DFT results

- CaSr₃Ge₂O₈ (Amm2, #38): rigid-ion Morse (force field) Voigt–Reuss–Hill shear modulus 64.74 GPa, Hill-averaged Young's modulus 167.7 GPa, max. Γ phonon freq. (computed cell) 895.0 cm-1, mixing enthalpy with respect to I4/mmm Ca₂GeO₄ and I4/mmm Sr₂GeO₄ 10.62 meV per atom, isotropic Poisson ratio (VRH) 0.295, vL (polycrystal) 6.455 km/s
- Ir₃CoFe₂Ti₆ (I4mm, #107): PET-OMat-S (machine-learned potential) Voigt–Reuss–Hill shear modulus 46.27 GPa, Hill-averaged Young's modulus 127.8 GPa, max. Γ phonon freq. (computed cell) 284.6 cm-1, mixing enthalpy with respect to P4/mmm Ti₃FeIr₂ and P4/mmm Ti₃FeCo₂ -2.663 meV per atom, isotropic Poisson ratio (VRH) 0.381, vL (polycrystal) 4.876 km/s
- Ta5Nb (R-3m): MACE-MPA-0 (machine-learned potential) Voigt–Reuss–Hill shear modulus 66.42 GPa, Hill-averaged Young's modulus 181.1 GPa, max. Γ phonon freq. (computed cell) 210.9 cm-1, enthalpy of mixing ΔH_mix with respect to pure Fd3̄m niobium and Fd3̄m tantalum -5.498 meV per atom, isotropic Poisson ratio (VRH) 0.363, vL (polycrystal) 4.583 km/s
- Sn₅CdTeS₅ (Cm, #8): SevenNet-l3i5 (machine-learned potential) Voigt–Reuss–Hill shear modulus 10.93 GPa, Hill-averaged Young's modulus 29.26 GPa, max. Γ phonon freq. (computed cell) 225.4 cm-1, isotropic Poisson ratio (VRH) 0.339, vL (polycrystal) 2.925 km/s, polycrystalline transverse sound velocity 1.445 km/s
- MgBa₂SeO₆ (Fm3̄m, #225): PBEsol Voigt–Reuss–Hill shear modulus 80.03 GPa, Hill-averaged Young's modulus 198.8 GPa, c11 201.0 GPa, c12 91.98 GPa, c44 103.5 GPa
- AgAlSTe (I212121): PET-OMat-S (machine-learned potential) Voigt–Reuss–Hill shear modulus 15.45 GPa, Hill-averaged Young's modulus 41.46 GPa, max. Γ phonon freq. (computed cell) 394.4 cm-1, isotropic Poisson ratio (VRH) 0.342, vL (polycrystal) 3.719 km/s, polycrystalline transverse sound velocity 1.822 km/s
- AuAgCu₄Y₆ (I4/mmm, #139): r2SCAN (remark: doubtful) Voigt–Reuss–Hill shear modulus 33.00 GPa, isotropic Poisson ratio (VRH) 0.313, vL (polycrystal) 4.170 km/s, polycrystalline transverse sound velocity 2.174 km/s, θD^el 259.8 K
- Mg6STe3Se2 (C2/m): PBEsol Voigt–Reuss–Hill shear modulus 37.11 GPa, Hill-averaged Young's modulus 91.31 GPa, max. Γ phonon freq. (computed cell) 313.1 cm-1, mixing enthalpy with respect to C2/m Mg₆SSe₅ and C2/m Mg₆STe₅ 18.46 meV per atom, isotropic Poisson ratio (VRH) 0.230, vL (polycrystal) 4.899 km/s
- BiNdSbO₄I (I4/mmm, #139): SevenNet-0 (machine-learned potential) Voigt–Reuss–Hill shear modulus 24.78 GPa, Hill-averaged Young's modulus 64.03 GPa, max. Γ phonon freq. (computed cell) 517.6 cm-1, mixing enthalpy with respect to P4/mmm NdBi₂O₄I and P4/mmm NdSb₂O₄I -17.86 meV per atom, isotropic Poisson ratio (VRH) 0.292, vL (polycrystal) 3.405 km/s
- CaFeCoC2 (I-4m2): MACE-MPA-0 (machine-learned potential) Voigt–Reuss–Hill shear modulus 65.80 GPa, Hill-averaged Young's modulus 164.2 GPa, c11 261.4 GPa, c12 58.27 GPa, c13 62.06 GPa, c33 134.1 GPa
- CaSr₄Ba₇ (P3̄m1, #164): PBEsol Voigt–Reuss–Hill shear modulus 6.28 GPa, Hill-averaged Young's modulus 15.72 GPa, c11 23.73 GPa, c12 6.02 GPa, c13 2.36 GPa, c33 26.33 GPa
- InScSi₂O₇ (Imma, #74): SevenNet-0 (machine-learned potential) Voigt–Reuss–Hill shear modulus 109.3 GPa, Hill-averaged Young's modulus 284.8 GPa, max. Γ phonon freq. (computed cell) 839.5 cm-1, isotropic Poisson ratio (VRH) 0.302, vL (polycrystal) 8.682 km/s, polycrystalline transverse sound velocity 4.620 km/s
- ZnAgPO₄ (I4̄, #82): PBEsol Voigt–Reuss–Hill shear modulus 18.06 GPa, Hill-averaged Young's modulus 50.44 GPa, c11 107.0 GPa, c12 65.22 GPa, c13 73.97 GPa
- Cd₂BaRb₂SeS₃ (Cm, #8): PET-MAD-S 1.6 (machine-learned potential) Voigt–Reuss–Hill shear modulus 10.47 GPa, Hill-averaged Young's modulus 26.26 GPa, max. Γ phonon freq. (computed cell) 279.8 cm-1, mixing enthalpy with respect to C2/m Rb₂BaCd₂Se₄ and C2/m Rb₂BaCd₂S₄ 6.078 meV per atom, isotropic Poisson ratio (VRH) 0.255, vL (polycrystal) 2.810 km/s
- BaHfP2 (C2/m): PET-OMat-S (machine-learned potential) Voigt–Reuss–Hill shear modulus 44.83 GPa, Hill-averaged Young's modulus 111.8 GPa, isotropic Poisson ratio (VRH) 0.247, vL (polycrystal) 4.586 km/s, polycrystalline transverse sound velocity 2.659 km/s, θD^el 301.5 K
- Ni₂PdCo (P4/mmm, #123): EAM (force field) Voigt–Reuss–Hill shear modulus 55.68 GPa, Hill-averaged Young's modulus 149.3 GPa, c11 255.0 GPa, c12 85.67 GPa, c13 136.8 GPa, c33 181.7 GPa
- Sr₃BaGe₂As₄ (P2₁, #4): PET-OMAD-S (machine-learned potential) Voigt–Reuss–Hill shear modulus 24.23 GPa, Hill-averaged Young's modulus 60.03 GPa, max. Γ phonon freq. (computed cell) 269.0 cm-1, mixing enthalpy with respect to P21/c Ba₂GeAs₂ and P21/c Sr₂GeAs₂ 7.989 meV per atom, isotropic Poisson ratio (VRH) 0.239, vL (polycrystal) 3.740 km/s
- Nb₄BC (Fdd2, #43): MACE-MPA-0 (machine-learned potential) Voigt–Reuss–Hill shear modulus 67.24 GPa, Hill-averaged Young's modulus 183.5 GPa, max. Γ phonon freq. (computed cell) 571.3 cm-1, mixing enthalpy with respect to Pnnm Nb₂C and Pnnm Nb₂B -5.938 meV per atom, isotropic Poisson ratio (VRH) 0.365, vL (polycrystal) 6.434 km/s
- Ca3PClBr2 (P4/mmm): r2SCAN Voigt–Reuss–Hill shear modulus 27.75 GPa, Hill-averaged Young's modulus 68.00 GPa, c11 98.89 GPa, c12 14.55 GPa, c13 12.67 GPa, c33 93.80 GPa
- RhRu₃ (Imm2, #44): MACE-MPA-0 (machine-learned potential) Voigt–Reuss–Hill shear modulus 198.0 GPa, Hill-averaged Young's modulus 499.3 GPa, isotropic Poisson ratio (VRH) 0.261, vL (polycrystal) 7.102 km/s, polycrystalline transverse sound velocity 4.040 km/s, θD^el 556.1 K
- AuAgK₂S₂ (Amm2, #38): PBEsol Voigt–Reuss–Hill shear modulus 19.46 GPa, Hill-averaged Young's modulus 47.68 GPa, isotropic Poisson ratio (VRH) 0.225, vL (polycrystal) 3.294 km/s, polycrystalline transverse sound velocity 1.962 km/s, θD^el 222.7 K
- Al₂CuSc₃ (P4/mmm, #123): SevenNet-0 (machine-learned potential) Voigt–Reuss–Hill shear modulus 14.63 GPa, Hill-averaged Young's modulus 40.61 GPa, c11 93.29 GPa, c12 70.81 GPa, c13 63.38 GPa, c33 55.44 GPa
- NiSb2 (Pa-3): SevenNet-0 (machine-learned potential) Voigt–Reuss–Hill shear modulus 17.23 GPa, Hill-averaged Young's modulus 48.74 GPa, c11 120.8 GPa, c12 81.89 GPa, c44 15.90 GPa, isotropic Poisson ratio (VRH) 0.414
- TiMnCoGe (F-43m): PBEsol Voigt–Reuss–Hill shear modulus 118.1 GPa, Hill-averaged Young's modulus 300.0 GPa, c11 372.0 GPa, c12 140.1 GPa, c44 119.5 GPa, isotropic Poisson ratio (VRH) 0.270
- V₂Ca₂O₇ (C2/m, #12): PBEsol Voigt–Reuss–Hill shear modulus 30.39 GPa, Hill-averaged Young's modulus 80.60 GPa, isotropic Poisson ratio (VRH) 0.326, vL (polycrystal) 6.214 km/s, polycrystalline transverse sound velocity 3.156 km/s
- Zr₅CN₄ (Immm, #71): PET-OMAD-S (machine-learned potential) Voigt–Reuss–Hill shear modulus 138.6 GPa, Hill-averaged Young's modulus 346.9 GPa, isotropic Poisson ratio (VRH) 0.251, vL (polycrystal) 7.574 km/s, polycrystalline transverse sound velocity 4.367 km/s, θD^el 631.0 K
- Au₆NiPd (I4/mmm, #139): SevenNet-l3i5 (machine-learned potential) Voigt–Reuss–Hill shear modulus 18.89 GPa, Hill-averaged Young's modulus 54.10 GPa, c11 153.8 GPa, c12 113.0 GPa, c13 128.3 GPa, c33 152.2 GPa
- Pt₅Zn₃V (Imm2, #44): MACE-MPA-0 (machine-learned potential) Voigt–Reuss–Hill shear modulus 55.43 GPa, Hill-averaged Young's modulus 150.6 GPa, max. Γ phonon freq. (computed cell) 202.8 cm-1, isotropic Poisson ratio (VRH) 0.358, vL (polycrystal) 4.064 km/s, polycrystalline transverse sound velocity 1.909 km/s
- PdNi₃Ti₂Si₂Ge₂ (C2, #5): PET-OMat-S (machine-learned potential) Voigt–Reuss–Hill shear modulus 44.64 GPa, Hill-averaged Young's modulus 121.6 GPa, max. Γ phonon freq. (computed cell) 458.5 cm-1, mixing enthalpy with respect to I4mm TiNi₂SiGe and I4mm TiPd₂SiGe 12.97 meV per atom, isotropic Poisson ratio (VRH) 0.362, vL (polycrystal) 5.507 km/s
- K3F2Br (Immm): PET-MAD-S 1.6 (machine-learned potential) Voigt–Reuss–Hill shear modulus 12.07 GPa, Hill-averaged Young's modulus 30.97 GPa, isotropic Poisson ratio (VRH) 0.283, vL (polycrystal) 3.936 km/s, polycrystalline transverse sound velocity 2.165 km/s, θD^el 244.8 K
- Bi₃ScS₆ (R3̄, #148): MACE-MPA-0 (machine-learned potential) Voigt–Reuss–Hill shear modulus 13.64 GPa, Hill-averaged Young's modulus 37.43 GPa, c11 69.78 GPa, c12 35.67 GPa, c13 44.24 GPa, c33 53.86 GPa
- Cs2MgCrH6 (P-3m1): HSE06 Voigt–Reuss–Hill shear modulus 11.47 GPa, Hill-averaged Young's modulus 28.77 GPa, c11 31.75 GPa, c12 12.32 GPa, c13 0.47 GPa, c33 97.88 GPa